According to r2SCAN+rVV10, the reaction O-H* + Ru(EtCp)2 → O-Ru(EtCp)* + EtCpH (Ru(EtCp)2 = bis(ethylcyclopentadienyl)ruthenium) at a full inhibitor layer of aniline (bound by aniline + OH* → C6H6N* + H2O; 2.3 per nm²) on hydroxylated monoclinic ZrO2(-111), with 4.5 bridging OH per nm² (1.33 nm² cell) (remark: not checked against measurements; from a constrained structure, not a true saddle) has a transition-state energy (relative to the separated reactants) of 1.02 eV, an activation barrier (from the adsorbed state) of 2.04 eV and a shift of the transition-state energy by the inhibitor (inhibited less uninhibited surface, each at its best site) of 0.24 eV.

At the ωB97M-V//r2SCAN+rVV10 level, the reaction O-H* + GaCl3 → O-GaCl2* + HCl at a full inhibitor layer of (dimethylamino)trimethylsilane (bound by SiMe3(NMe2) + H* → SiC3H9* + C2H7N; 2.7 per nm²) on amorphous Al2O3 film surface with an areal OH density of 7.2/nm² (surface cell area 1.11 nm²) (remark: not checked against measurements; one patch of a glass that a learned potential made; the slab has a lower form) shows a transition-state energy (relative to the separated reactants) of -0.15 eV, an activation barrier (from the adsorbed state) of 1.30 eV, a shift of the transition-state energy by the inhibitor (inhibited less uninhibited surface, each at its best site) of 0.76 eV, a reaction energy (from the separated reactants to the adsorbed products) of -0.62 eV and a reaction energy (from the separated reactants to the separated products) of -0.30 eV.

According to ωB97M-V//r2SCAN+rVV10, the reaction [C5H7O2]* + TiCl4 → Cl* + [C5H7O2]TiCl3 at a full inhibitor layer of acetylacetone (enol) (bound by Hacac + NH2* → C5H7O2* + NH3; 3.4 per nm²) on amorphous Si3N4 film surface with NH2 and NH site densities of 4.3 and 4.3 nm⁻², respectively (surface cell area 1.16 nm²) (remark: not checked against measurements; a higher saddle may lie on the way; its edge-sharing tetrahedra may be unusually reactive; one patch of a glass that a learned potential made; the slab has a lower form) has a transition-state energy (relative to the separated reactants) of 2.29 eV and an activation barrier (from the adsorbed state) of 3.30 eV.

According to rev-vdW-DF2//r2SCAN+rVV10, the reaction Mo(cht)(CO)3 → C10H7MoO3* + H* (by C-H scission; Mo(cht)(CO)3 = tricarbonyl(cycloheptatriene)molybdenum) at a full inhibitor layer of acetylacetone (enol) (bound by Hacac → C5H7O2* + ½ H2; 2.7 per nm²) on pristine W(110) (surface cell area 1.48 nm²) (remark: not checked against measurements) has a transition-state energy (relative to the separated reactants) of 2.49 eV, an activation barrier (from the adsorbed state) of 3.02 eV and a shift of the transition-state energy by the inhibitor (inhibited less uninhibited surface, each at its best site) of 7.74 eV.

According to r2SCAN on r2SCAN+rVV10 geometries, the reaction Al-O + H2O → Al-OH + H-O of one molecule with one Al-O bond in vitreous Al2SiO5 (lowest located in a site search for this bond type) (remark: barely checked against measurements; a learned potential made the glass; probably about 0.2 eV too low, to judge by coupled cluster on molecules; the search is unsure in glasses with a metal; a higher saddle may lie on the way) has a transition-state energy (relative to the free gas and the empty glass) of -0.99 eV.

According to ωB97M-V//r2SCAN+rVV10, the reaction [C2H3O2]* + Ru(tmm)(CO)3 → [C2H3O2]Ru(tmm)(CO)2* + CO (Ru(tmm)(CO)3 = tricarbonyl(trimethylenemethane)ruthenium) at a full inhibitor layer of acetic acid (bound by AcOH + OH* → C2H3O2* + H2O; 3.4 per nm²), less one molecule per cell, on amorphous SiO2 film surface with an areal OH density of 4.1/nm² (surface cell area 1.45 nm²) (remark: not checked against measurements; an unconfirmed saddle; one patch of a glass that a learned potential made; the slab has a lower form) has a transition-state energy (relative to the separated reactants) of 1.12 eV and an activation barrier (from the adsorbed state) of 1.82 eV.

According to r2SCAN+rVV10, the reaction [C6H5N]H* + Hf(NMe2)4 → [C6H5N]Hf(NMe2)3* + HNMe2 (Hf(NMe2)4 = tetrakis(dimethylamido)hafnium) at a full inhibitor layer of aniline (bound by aniline + OH* → C6H6N* + H2O; 3.6 per nm²) on native oxide of Co metal (wurtzite CoO(0001) model, 5.7 bridging OH groups per nm²) (surface cell area 1.40 nm²) (remark: not checked against measurements) has a transition-state energy (relative to the separated reactants) of 1.70 eV, an activation barrier (from the adsorbed state) of 2.51 eV, a reaction energy (from the separated reactants to the adsorbed products) of 1.59 eV and a reaction energy (from the separated reactants to the separated products) of 1.32 eV.

At the rev-vdW-DF2//r2SCAN+rVV10 level, the etch step Cl(g) → Cl (on the site's own Si), with none of the surface's bonds parted (the first reaction of Cl• near the Si-Si back bond of (*Si)3SiCl) on Si(111), with one H on each top Si atom (1.15 nm² cell) (remark: r2SCAN+rVV10 missed its lab check on barriers; a barrierless path may exist; another bond may react more easily; its electronic state is in doubt; semilocal DFT tends to lower or remove radicals' barriers; the etchant has already bound at the start; the saddle may be that of another motion; without the halogen atom's spin-orbit coupling) shows a transition-state energy (relative to the separated reactants) of -1.27 eV.